DFT results

[r²SCAN] (201)-oriented Ni2SnTm2 surface [#127], outermost layer Ni, subsurface Tm: scalar surface stress ½ Tr f (positive if tensile) = 1.4 N/m
[r²SCAN] Pd2In3 [P-3m1], (10-10) surface, ending in half a plane of In over PdIn: scalar surface stress ½ Tr f (positive if tensile) = 0.9 N/m